Computed values

The (010) face of ZrTl (No. 63) was studied in r²SCAN, where its surface energy σ equals 0.88 J m-2.

Within r²SCAN, the (10-11) face of Ba3Ta2O8 (No. 166) is found to have a surface energy σ of 0.63 J m-2.

Within r²SCAN, the (101) surface of Eu2Te4O11 (C2/c) is found to have a surface energy σ of 0.35 J m-2.

The (100) face of TeSe2 (No. 5) was studied in r²SCAN, where its surface energy σ equals 0.07 J m-2.